Simulation summary

## VFe2Ni9 (P4/mmm)
r2SCAN results
field gradient Vzz (V): 0.53 ×10²¹ V/m²
field gradient's asymmetry (V): 0.00
quadrupole coupling size (V): 0.672 MHz
highest NQR line (V): 0.144 MHz
field gradient Vzz (Fe): -0.13 ×10²¹ V/m²
field gradient's asymmetry (Fe): 0.00

## orthorhombic CuTa2O6 (Pmmm)
r2SCAN+U results
field gradient Vzz (Ta): 14.5 ×10²¹ V/m²
field gradient's asymmetry (Ta): 0.25
quadrupole coupling size (Ta): 1111 MHz
highest NQR line (Ta): 236 MHz

## phosphammite ((NH4)2HPO4)
r2SCAN+rVV10 results
field gradient Vzz (P): 3.07 ×10²¹ V/m²
field gradient's asymmetry (P): 0.26

## RbNaReBr6 (P-31c)
r2SCAN+rVV10 results
field gradient Vzz (Rb): -1.42 ×10²¹ V/m²
field gradient's asymmetry (Rb): 0.00
quadrupole coupling size (Rb): 4.59 MHz
highest NQR line (Rb): 2.30 MHz
field gradient Vzz (Na): 0.33 ×10²¹ V/m²
field gradient's asymmetry (Na): 0.01